DFT results

F⁺ elimination from NiF(OH)⁺ in vacuum to yield Ni(OH)
functional: ωB97M-V//ωB97X-D3(BJ)
remark: not checked against measurements
dissociation energy at 0 K: 11.45 eV

InGaZnO$_{4}$ (amorphous, quench rate = 3 K/ps), Zn atom (neighbours O at 1.91, 1.99, 2.09 and 2.26 Å; H at 1.81 Å; nearest metal Zn at 2.81 Å; 1.81 Å from the defect) at an O vacancy holding one H (charge +1; as H on metal; the missing O was bonded to 2 In, 1 Ga and 1 Zn; nearest metals In at 2.1 Å, Zn at 2.2 Å, Ga at 2.2 Å, In at 2.8 Å and Ga at 3.3 Å)
functional: HSE06 on r2SCAN geometries
remark: such values missed their lab check; a learned potential made the glass; includes a lasting rearrangement of the glass
quadrupole coupling C_Q of ⁶⁷Zn: 22.9 MHz
field-gradient asymmetry η: 0.55

HfO$_{2}$ in the tetragonal P42/nmc structure with Al replacing 12.5% of the cations, charge-balanced by vacancies on 3.12% of the O sites, 0% biaxial strain relative to the polar phase's (001) plane, lowest-energy orientation for this phase, one Hf$_{28}$Al$_{4}$O$_{62}$ SQS cell
functional: HSE06 on r2SCAN+rVV10 geometries
remark: not checked against measurements; the tetragonal cell is distorted, and is tetragonal only on average
theoretical band gap (counting any defect levels): 5.9 eV

a free-standing (111) film of 5 cation layers cut from polar orthorhombic (Pca21) Hf0.5Zr0.5O2, polar axis c, Hf and Zr in alternate planes, with 4 H2O taken up on each face per 45 Å² cell
functional: r2SCAN on r2SCAN+rVV10 geometries
remark: not checked against measurements
energy of the crystal that it was cut from relative to the bulk monoclinic (P21/c) phase: 54.6 meV per cation

gaseous Mo(MeCp)(CO), name: carbonyl(methylcyclopentadienyl)molybdenum
functional: ωB97M-V//ωB97X-D3(BJ)
remark: not checked against measurements; a ground state's spin is unsure; spin-contaminated
vertical electron affinity: 0.52 eV

zinc oxide [P6$_{3}$mc, #186], Cu solute atom at an Zn lattice site near the I2 SF on (0001), defect charge of -1
functional: DFT-r2SCAN
remark: the charge may not stay on the guest
Bader charge of Cu (on the site nearest the fault plane): 0.85 e
distance from Cu to its nearest atom (on the site nearest the fault plane): 1.986 Å
Bader charge of Cu (far from the fault): 0.91 e
distance from Cu to its nearest atom (far from the fault): 1.978 Å

H$_{3}$O⁺-promoted acid hydrolysis of the Si–O bond of the SiF$_{3}$–OB(OH)$_{2}$ cluster in water (model of borosilicate glass), 3 additional explicit water molecules, 1 M etchant, associative mechanism
functional: PBE0-D3(BJ)/SMD//B3LYP-D4
remark: this method missed its lab check; no saddle was found, so a constrained structure stands in for it; probably too high, as the hydronium must stay beside the bond
Gibbs energy of the first transition state relative to the separated reactants (Si-O forms, 25 °C): 47.7 kJ/mol

Heusler Cu$_{2}$TiAl
functional: DFT-r2SCAN
remark: not checked against measurements
squared Drude plasma energy: 23.6 eV²

methylated a-SiO$_{2}$ (SiOCH model) with 2.8 Si-CH$_{3}$ and 1.4 OH per nm², (ethylcyclopentadienyl)(pyrrolyl)ruthenium adsorbed on a full inhibitor layer of bis(dimethylamino)dimethylsilane (bound by SiMe2(NMe2)2 + H* → SiC4H12N* + C2H7N; 0.7 per nm²), 1.45 nm² supercell
functional: r2SCAN+rVV10
remark: not checked against measurements; one patch of a glass that a learned potential made; the slab may have a lower form
molecular adsorption energy (negative if bound): -0.70 eV

gas-phase oxidative addition Ir(C2H4)(acac) + H2O → IrH(C2H4)(acac)(OH), acac: acetylacetonate
functional: transition-state theory with Eckart tunneling on ωB97M-V//ωB97X-D3(BJ)
remark: this method missed its lab check on rates; overstated, as the saddle lies below the reactants; may be far slower at low pressure
log10 of the reaction probability per collision (100 °C, high-pressure limit): -0.1
log10 of the reaction probability per collision (200 °C, high-pressure limit): -0.6
log10 of the reaction probability per collision (300 °C, high-pressure limit): -1.2
log10 of the reaction probability per collision (400 °C, high-pressure limit): -1.7

bare (111) slab of bixbyite-phase In$_{2}$O$_{3}$, Si atom (in C3H9Si; bonded to 3 C, and to O of the surface) of reacted SiMe3Cl (split into C3H9Si (on O) and Cl (on In)), adsorbed at an areal density of 0.56/nm²
functional: r2SCAN ΔSCF on r2SCAN+rVV10 geometries
remark: its lab check passed, but had no case like this; other products may be lower
core-level Si 2p3/2 binding energy (from the vacuum level of the adsorbate-free surface, calibrated to one measured line): 105.49 eV

clean (100)-oriented TiN surface, reaction Mo(PhEt)2 → C16H19Mo* + H* (by C-H scission, on the surface's metal atoms; Mo(PhEt)2 = bis(ethylbenzene)molybdenum) at a full inhibitor layer of pyridine (bound by pyridine → C5H4N* + ½ H2; 4.5 per nm²), less one molecule per cell,, 1.78 nm² supercell
functional: r2SCAN+rVV10
remark: not checked against measurements; a structure isn't fully relaxed; other bonds change too
reaction energy (from the separated reactants to the adsorbed products): -0.03 eV

hydroxylated m-ZrO$_{2}$($\bar{1}$11) surface (4.5 bridging OH/nm²), reaction O-H* + MoCl5 → O-MoCl4* + HCl at a full inhibitor layer of acetylacetone (enol) (bound by Hacac + OH* → C5H7O2* + H2O; 3.0 per nm²), 1.33 nm² supercell
functional: HSE06-D3(BJ)//r2SCAN+rVV10
remark: not checked against measurements
reaction energy (from the separated reactants to the separated products): -0.18 eV

the intermediate in the aqueous cleavage of the P-O bond of PO(OH)2-OSi(OH)3 (a cluster model of phosphosilicate glass) by water (helped by H3PO4), 3 further explicit waters, etchant at 1 mol/L, associative path; at this point: adduct
functional: ωB97M-V/SMD//B3LYP-D4
P-O Wiberg bond order (bond to the leaving group): 0.54
intrinsic atomic orbital charge on the central P: 2.22 e
intrinsic atomic orbital charge on the leaving O: -0.98 e

bare rutile TiO2(110), top Ti atom (originally bonded to 5 O) carrying 4 acac (the surface has 4 H on its O atoms), 1.15 nm² cell
functional: r2SCAN+rVV10
remark: a state may be metastable; crowded by its periodic images; sensitive to the slab's thickness
Bader charge of the Ti atom: 2.38 e
total Bader charge of the ligands: -2.34 e
outward displacement of the Ti atom: 3.36 Å
length of the Ti atom's shortest bond to the surface: 2.01 Å
number of the Ti atom's remaining bonds to the surface: 1

bare W(110), reaction HfI4 → HfI3* + I* at a full inhibitor layer of bis(dimethylamino)dimethylsilane (bound by SiMe2(NMe2)2 → SiC4H12N* + C2H6N*; 1.3 per nm²), less one molecule per cell,, 1.48 nm² cell
functional: r2SCAN+rVV10
remark: not checked against measurements
transition-state energy (relative to the separated reactants): -4.57 eV
shift of the transition-state energy by the inhibitor (inhibited less uninhibited surface, each at its best site): 0.62 eV
reaction energy (from the separated reactants to the adsorbed products): -4.83 eV

wurtzite-structure GaN with 16.7% of its cation sites occupied by Er, 0 GPa, Ga$_{40}$Er$_{8}$N$_{48}$ quasirandom supercell, single configuration, one polar domain
functional: r2SCAN+rVV10
clamped-ion piezoelectric constant e33: -0.86 C/m²
internal-strain part of the piezoelectric constant e33: 2.16 C/m²
clamped-ion elastic constant C33: 395 GPa

clean AlN(10$\bar{1}$0) surface, reaction SiH4(g) → SiH3* + H* (dissociative adsorption; SiH3 goes to the Al atom and H to the N atom) at two top atoms that surface each other across a trough (bare Al and bare N), 1.23 nm² surface cell
functional: transition-state theory on r2SCAN+rVV10
remark: this method missed its lab check on barriers
log10 of the rate of crossing the barrier in s⁻¹ (from the gas at 1 Torr, per free site, 1100 °C): 3.3
log10 of the rate of crossing the barrier in s⁻¹ (from the gas at 1 Torr, per free site, 1350 °C): 3.4
log10 of the rate of crossing the barrier in s⁻¹ (from the gas at 1 Torr, per free site, 1600 °C): 3.6
log10 of the rate constant of crossing the barrier in s⁻¹ (from the adsorbed state, 1100 °C): 10.6
log10 of the rate constant of crossing the barrier in s⁻¹ (from the adsorbed state, 1350 °C): 10.9
log10 of the rate constant of crossing the barrier in s⁻¹ (from the adsorbed state, 1600 °C): 11.1

gaseous Ir(SiH3)2(acac)(CO)2, acac: acetylacetonate
functional: ωB97X-D3(BJ)
dipole moment: 3.92 D

Mo(110) with 5.4 Cl per nm² on its terrace, etch step *MoO2Cl + *Cl → MoO2Cl2(g) (the Mo is an adatom, and takes Cl from the terrace), 1.12 nm² cell
functional: r2SCAN+rVV10
remark: the initial surface has a lower form
zero-point correction to the reaction energy (to the separated products): 0.01 eV

the gas-phase ion-pair formation e⁻ + MoCpH(CO)3 → MoCp(CO)3⁺ + H⁻ + e⁻
functional: B2GP-PLYP-D3(BJ)//ωB97X-D3(BJ)
remark: not checked against measurements
thermochemical threshold energy at 0 K: 9.65 eV

diamond-cubic Ge [Fd-3m], Al on Ge's site next to As on Ge's site, at the measured lattice, charge 0, atom: Al with 3 Ge at 2.44 to 2.45 Å and 1 As at 2.48 Å, part of the defect
functional: DFT-r2SCAN
Bader charge of Al (ground state): 1.86 e

an extra Bi atom in organosilicate glass (SiCOH) with two methyl groups to three Si, charge +1, mean over cells' lowest sites
functional: DFT-r2SCAN
remark: the glass is a bond-switching model
Bader charge of Bi: 1.36 e
net spin moment: 0 μB

aqueous cleavage of the Si-O bond of Si(OH)2-O in the ring Si(OH)2O(Si(OH)2O)2 (a cluster model of strained SiO2) by HF, 3 additional explicit water molecules, 1 M etchant, associative mechanism
functional: ωB97M-V/C-PCM//B3LYP-D4
remark: this method missed its lab check; the change with temperature is unreliable
log10 of the Eyring rate per bond in s⁻¹ (80 °C, 1 mol/L of etchant): 2.8

Ru(0001) with a terrace F coverage of 8.9 nm⁻², etch step *RuOF2 + *F → RuOF3(g) (the Ru is an adatom, and takes F from the terrace), 1.01 nm² surface cell
functional: r2SCAN+rVV10
Bader charge of the reacting F atom at the transition state: -0.63 e

gaseous Zn(mmp)2, mmp: 1-methoxy-2-methyl-2-propoxo
functional: PBE0-D3(BJ)
dipole moment: 2.54 D
HOMO energy: -6.59 eV
theoretical HOMO-LUMO gap: 6.29 eV
zero-point energy: 834.6 kJ/mol
standard entropy at 298 K: 585 J/(mol K)
harmonic wavenumber of the strongest infrared band: 1160 cm-1

reaction TiI4* + SiH3* → TiI3* + SiH3I* on Si-terminated TiSi(210) (axes b < c < a)
functional: harmonic transition-state theory on r2SCAN+rVV10//rev-vdW-DF2
remark: the same calculation in rev-vdW-DF2 missed its lab check on barriers; close to its periodic image, so may depend on the cell's size
log10 of the forward rate constant in s⁻¹ (200 °C, per site at unit coverages): 7.5
log10 of the forward rate constant in s⁻¹ (300 °C, per site at unit coverages): 8.5
log10 of the forward rate constant in s⁻¹ (400 °C, per site at unit coverages): 9.1
log10 of the backward rate constant in s⁻¹ (300 °C, per site at unit coverages): 7.0

the gas-phase dissociative ionization e⁻ + IrI(CO) → Ir(CO) + I⁺ + 2 e⁻
functional: B2GP-PLYP-D3(BJ)//ωB97X-D3(BJ)
remark: not checked against measurements; includes a large, rough spin-orbit shift; a ground state's spin is unsure
thermochemical threshold energy at 0 K: 12.49 eV

gaseous Cu(acac)(SMe2), name: (acetylacetonato)(dimethyl sulfide)copper
functional: r2SCAN-D4//ωB97X-D3(BJ)
remark: not checked against measurements; the double hybrid and the other functionals disagree
vertical ionization energy: 6.83 eV
adiabatic ionization energy: 6.39 eV

wurtzite GaN with 4.17% Zn and 4.17% Sn on the cation sublattice, 0 GPa, Ga$_{44}$Zn$_{2}$Sn$_{2}$N$_{48}$ quasirandom supercell, single configuration, one polar domain
functional: r2SCAN+rVV10
clamped-ion piezoelectric constant e33: -0.86 C/m²
internal-strain part of the piezoelectric constant e33: 1.69 C/m²
clamped-ion elastic constant C33: 455 GPa

isolated neutral Zn–Sb atom pair, lowest electronic state found, relative to the separated-atom limit
functional: scalar-relativistic CCSD(T)
remark: not checked against measurements
interaction energy (2.4 Å apart): 0.293 eV
interaction energy (2.6 Å apart): 0.024 eV

charge-compensated Gd/Ti co-doped polar orthorhombic Hf$_{0.5}$Zr$_{0.5}$O$_{2}$ (Pca2_1) with Gd on 6.25% and Ti on 3.12% of cation sites and vacancies on 1.56% of O sites, zero stress, single Zr$_{15}$Hf$_{14}$Gd$_{2}$TiO$_{63}$ SQS cell, homogeneous polarization switching with polar and spacer layers interchanged
functional: HSE06 on r2SCAN+rVV10 geometries
remark: 4f levels left out
theoretical band gap (at the transition state): 4.5 eV